Computed values

Calculations on PbCdSnSe3 (P3m1) with PBEsol (remark: without LO-TO splitting) yield a maximum zone-center phonon frequency (no LO-TO splitting) of 157 cm-1.
With HISS, we obtain for AlPt (No. 123) a D(E) averaged from about 0.2 eV below to about 0.2 eV above E_F of 0.269 states/eV per atom.
Calculations on Cd2Mg2SSe3 (No. 156) with SevenNet-0 (machine-learned potential) yield a lowest optical-branch frequency at the BZ center (negative for an imaginary mode) of 33.50 cm-1.
With r2SCAN, we obtain for KRb3Pt2H4 (No. 115) (uniaxially strained by -1.6% along [100]) an ε_s of 6.5.
Calculations on Ru2TiMoSi4 (Pm) with PBEsol yield a calculated electronic band gap of 0.00 eV.
With r2SCAN, we obtain for ordered CdAs0.75P1.25 (No. 3) a modulus of rigidity (Hill average) of 26.14 GPa, a modulus of elasticity (Hill average) of 66.68 GPa, a maximum zone-centre vibrational frequency of the computational cell of 437.6 cm-1, a ΔH_mix relative to CdAs2 (I4122) and CdP2 (I4122) of 18.03 meV per atom, a Poisson's ratio (Voigt–Reuss–Hill average) of 0.276 and a longitudinal sound velocity v_l (polycrystalline) of 4.158 km s⁻¹.
With r²SCAN+D3(BJ), we obtain for SnO2 (No. 164) (remark: doubtful) a c-axis lattice parameter of 4.539 Å.
Calculations on CH3Cl (Cmc21) (at 3 GPa) with GLLB-SC yield a calculated lowest direct bandgap of 9.050 eV.